First-principles data

- Al1 Ga3 N4 [P-43m]: DFT-PBEsol mean atomic volume 11.2 Å^3/atom
- Hg1 Mg2 Te5 Zn2 [R3m]: DFT-r2SCAN E_f -0.66 eV per atom
- Mo3 Pt1 Rh2 [P-6m2]: DFT-HSE06 bulk modulus B 298 GPa
- Cd3 Mg1 S3 Se1 [Pm]: PET-MAD-S 1.6 (machine-learned potential) arithmetic mean of the Voigt and Reuss shear moduli 16.74 GPa, Hill-averaged Young's modulus 45.74 GPa, ν (Hill average) 0.366, polycrystalline P-wave velocity 4.258 km s⁻¹, shear sound speed (polycrystalline) 1.956 km s⁻¹, θ_D^el 223.1 K
- C1 Ge13 [I-4m2]: DFT-r2SCAN mean atomic volume 21.1 Å^3/atom
- Ba2Fe2Rh2BiAs3 [C2]: DFT-PBEsol (remark: without LO-TO splitting) highest phonon wavenumber at q = 0 (without LO–TO splitting) 288 cm⁻¹
- In2PAs [P3m1], +2.4% biaxial strain in the (0001) plane: DFT-HSE06 calculated E_g (direct) 0.477 eV
- Al3 B1 N2 P2 [P-4m2]: DFT-PBEsol mean atomic volume 12.8 Å^3/atom
- Ag1 Ge1 S4 Sc1 [I-4]: DFT-PBEsol frequency of the lowest Γ-point optical mode (negative values denote imaginary frequencies) 43.86 cm⁻¹, ε_∞ (isotropic average) 6.438, n_∞ (orientational average) 2.537
- C2 Cs1 O2 [C2/m]: DFT-r2SCAN static dielectric constant 5.8
- Ge1 N1 O2 Y1 [Imma]: DFT-HSE06 calculated bandgap 2.95 eV
- Ba1 I6 K2 Sr1 [R3], ε_biax = -0.5% in the (0001) plane: DFT-r2SCAN (remark: without LO-TO splitting) highest phonon wavenumber at q = 0 (without LO–TO splitting) 119 cm⁻¹
- Ge1 Pd5 [R32]: DFT-r2SCAN frequency of the lowest Γ-point optical mode (negative values denote imaginary frequencies) 20.33 cm⁻¹
- Cu3AsSe3S [R3m], at 4 GPa: DFT (LDA) mean atomic volume 18.8 Å^3/atom
- Cd3HgS2Se2 [R3m], +1.12% shear strain between [0001] and [11-20]: DFT-HSE06 mean nearest-neighbour (NN) spacing 2.581 Å, shortest Cd–neighbor distance in the first coordination shell 2.550 Å, d_max from Cd to its first coordination shell 2.665 Å
- Au4 Pd3 [I4/mmm], lattice fixed to that of Au4Cu3: SevenNet-l3i5 (machine-learned potential) (remark: without LO-TO splitting) highest phonon wavenumber at q = 0 (without LO–TO splitting) 210 cm⁻¹
- Pb2Hg3Te5 [I-4m2], on the lattice of Cd2Hg3Te5: DFT-r2SCAN frequency of the lowest Γ-point optical mode (negative values denote imaginary frequencies) -39.07 cm⁻¹
- Co1 Fe2 Ni2 Pt1 [P4mm]: DFT-r2SCAN magnetization M 1.59 μB per atom
- Bi2Ge2O7 [C2/m], at 12 GPa: DFT-PBEsol static dielectric constant 27.2
- As2 Br1 Cl1 Hg3 [P1]: rVV10 electron band mass 0.27 m_e
- Ge2 Ni2 Pd1 Ti1 [P4mm]: SevenNet-0 (machine-learned potential) frequency of the lowest Γ-point optical mode (negative values denote imaginary frequencies) 59.00 cm⁻¹
- PoTeSe4 [P2/m], +1.8% shear strain between [100] and [010]: r²SCAN+D3(BJ) (remark: without LO-TO splitting) highest phonon wavenumber at q = 0 (without LO–TO splitting) 215 cm⁻¹
- Hg2STe [P-4m2], +1% biaxial strain in the (001) plane: DFT-r2SCAN a-axis lattice constant 4.478 Å, lattice constant c 6.132 Å, ρ 7.575 g/cm^3, mean nearest-neighbour (NN) spacing 2.669 Å, shortest Hg–neighbor distance in the first coordination shell 2.621 Å, d_max from Hg to its first coordination shell 2.813 Å
- Ga1 Hf2 N1 [R3m], under 5 GPa: DFT-PBEsol ρ(300 K) 20.3 μΩ cm
- C2 Ta3 Ti1 [Pm]: DFT-r2SCAN ρ 12.50 g/cm^3, mean nearest-neighbour (NN) spacing 2.168 Å, a-axis lattice constant 4.930 Å, lattice parameter b 3.090 Å, lattice constant c 5.361 Å, β (conventional cell) 90.33 degrees
- Al2 Ga3 N3 O3 [Pmm2]: MS0 energy of mixing ΔE_mix (reference states: Al5N3O3 and Ga5N3O3, both in space group Pmm2) 21.67 meV per atom
- I1 N1 U1 [P4/nmm]: rVV10 (remark: without LO-TO splitting) highest phonon wavenumber at q = 0 (without LO–TO splitting) 491 cm⁻¹
- In2Te5 (diindium pentatelluride) [I4/m], (001)-plane biaxial strain: -4.5%, cell clamped out of plane: DFT-PBEsol (remark: doubtful) ε_∞ (isotropic average) 22.01, n_∞ (orientational average) 4.691
- CdZnAlIn3O8 [R3m]: Hartree-Fock mean atomic volume 12.5 Å^3/atom
- SrAl2S4 (strontium thioaluminate) [I422]: PET-OMAD-S (machine-learned potential) (remark: without LO-TO splitting) highest phonon wavenumber at q = 0 (without LO–TO splitting) 499 cm⁻¹
- Br3 Cl1 In2 Pd1 [Amm2]: vdW-DF3-opt1 mean atomic volume 31.1 Å^3/atom
- Cs1 H6 In1 Li1 Rb1 [P3m1]: DFT-PBEsol static dielectric constant 10.7